Crystal & Space group & Theory & Remark & ΔE$_{mix}$ vs. F$\bar{4}$3m GaSb and F$\bar{4}$3m GaBi [meV per atom] \\
\hline
Ga$_{4}$Bi$_{3}$Sb & No. 215 & WC & doubtful: it includes the strain energy of another functional's geometry & 5.361 \\
Ga$_{4}$BiSb$_{3}$ & No. 215 & WC & doubtful: it includes the strain energy of another functional's geometry & 5.525 \\